At the scalar-relativistic PBE0 level, the Cl–Co pair (neutral atoms, isolated) (lowest potential curve found, separated-atom asymptote set to zero) (remark: not checked against measurements) shows a pair interaction energy at an interatomic distance of 1.1 Å of 36.07 eV, a pair interaction energy at an interatomic distance of 1.2 Å of 22.10 eV, a pair interaction energy at an interatomic distance of 1.3 Å of 12.91 eV, a pair interaction energy at an interatomic distance of 1.4 Å of 6.791 eV, a pair interaction energy at an interatomic distance of 1.5 Å of 2.732 eV and a pair interaction energy at an interatomic distance of 1.6 Å of -0.001 eV.